Simulation summary

Q: What does HSE12s give for PtAlIn in P4/nmm (1 + 1 superlattice)?
A: The density of states within about 0.4 eV of the Fermi level is 0.332 states/eV per atom.

Task: estimate the TASK result for FeWP2 in P63/mmc.
Answer: density of states within about 0.4 eV of the Fermi level 0.641 states/eV per atom

Q: What does MN12-L give for tetragonal yttrium nickel borocarbide (YNi2B2C) in I4/mmm, no. 139?
A: The density of states within about 0.4 eV of the Fermi level is 0.420 states/eV per atom.

Task: estimate the DFT-PBEsol result for cubic aluminum monotelluride (AlTe) in Fm-3m, no. 225.
Answer: density of states within about 0.4 eV of the Fermi level 0.417 states/eV per atom

Task: estimate the hybrid DFT (HSE06) result for cubic HfTiCr4 in F-43m, no. 216 (1:1 superlattice).
Answer: density of states within about 0.4 eV of the Fermi level 0.425 states/eV per atom, shear modulus (Hill average) 71.58 GPa, Young's modulus (Hill average) 193.8 GPa, Poisson's ratio (Hill average) 0.354, longitudinal speed of sound in a polycrystal 6.010 km/s and transverse speed of sound in a polycrystal 2.859 km/s

Task: estimate the r²SCAN+SOC result for Ti3Sn in Cmcm.
Answer: density of states within about 0.4 eV of the Fermi level 1.029 states/eV per atom

Task: estimate the DFT (r2SCAN) result for tetragonal Pd4AgAuSn2 in P4/mmm, no. 123 (1:1 superlattice).
Answer: density of states within about 0.4 eV of the Fermi level 0.367 states/eV per atom

Task: estimate the BEEF-vdW result for Zr3Ta3AlIr in R3 (1 + 1 superlattice).
Answer: density of states within about 0.4 eV of the Fermi level 0.770 states/eV per atom

Q: What does MS-PBEl give for tetragonal TiTaBi in P4/nmm, no. 129 (remark: doubtful: the average over energy may be far from the value at the Fermi level itself, and can even change the other way)?
A: The density of states within about 0.4 eV of the Fermi level is 0.693 states/eV per atom.

Task: estimate the HSE12 result for Ta2Mo2CoIrRh2 in Pmmm (1 + 1 superlattice).
Answer: density of states within about 0.4 eV of the Fermi level 0.522 states/eV per atom

Task: estimate the DFT (r2SCAN) result for orthorhombic YLuGe2 in Pmma, no. 51 (1:1 superlattice).
Answer: density of states within about 0.4 eV of the Fermi level 0.436 states/eV per atom

Q: What does DFT-PBEsol give for rhombohedral Hf4InGaC2 in R-3m, no. 166 (2:2 superlattice)?
A: The density of states within about 0.4 eV of the Fermi level is 0.301 states/eV per atom.